Computed values

Task: estimate the LDA result for a sheet of SnGeSe4 in P2/m (1 layer).
Answer: electron affinity (EA) 5.72 eV

Task: estimate the PBEsol result for the (0 1 0) surface of Pt₂GeSi in P2₁/m, #11 (7.4 Å film).
Answer: density of electronic states g(E) within roughly 0.2 eV on either side of the Fermi level 0.410 states/eV per atom

Task: estimate the LDA result for the (112̄0) surface of Ag-Cu compound AgCu in P3m1, #156 (8.2 Å film).
Answer: density of electronic states g(E) within roughly 0.2 eV on either side of the Fermi level 0.280 states/eV per atom

Task: estimate the PBE result for a neutral sulfur vacancy defect (Va(S)) (next to 3 V) in molybdenum vanadium sulfide MoVS₄ in P6̄m2, #187 (24-atom cell).
Answer: density of electronic states g(E) within roughly 0.4 eV on either side of the Fermi level 0.241 states/eV per atom, total magnetic moment per cell 0.000 μ_B and maximum local spin moment 0.001 μ_B